DFT results

With r2SCAN+rVV10, we obtain for ordered Hf$_{0.5}$Zr$_{0.5}$C in #123 a shear modulus G of 186 GPa and an elastic modulus (E) of 445 GPa.